r2SCAN+rVV10 run on C24H18Cl4Mn2N12 in P-1, triclinic finished: TMF = 7.9 K, TCW = -9.7 K
r2SCAN run on Pd3Pt4Cu in C2/m finished: formation energy from the elements = -0.1 eV per atom